{"compound": "Mn3GaVSe8", "space_group": "R3m", "system": "neutral Se vacancy (next to 1 Ga and 3 Mn), 26-atom cell", "method": "PBEsol+DMFT", "largest screened d-shell local moment in the paramagnetic phase [μB]": 3.805, "max. instantaneous d moment [μB]": 3.938}
{"compound": "bismuth rhodium bromide BiRhBr6", "space_group": "C2", "system": "atomically thin sheet, layer number N = 1", "method": "PBEsol+DMFT", "largest screened d-shell local moment in the paramagnetic phase [μB]": 0.000, "max. instantaneous d moment [μB]": 1.120}
{"compound": "TaNb3O8", "space_group": "Immm", "system": "(001) surface, 7.0 Å film", "method": "PBEsol+DMFT", "largest screened d-shell local moment in the paramagnetic phase [μB]": 0.303, "max. instantaneous d moment [μB]": 1.516, "quasiparticle mass renormalisation": 1.290}
{"compound": "intermetallic RuNi5Cu2", "space_group": "Immm", "method": "PBEsol+DMFT", "largest screened d-shell local moment in the paramagnetic phase [μB]": 0.465, "max. instantaneous d moment [μB]": 1.582, "quasiparticle mass renormalisation": 1.765}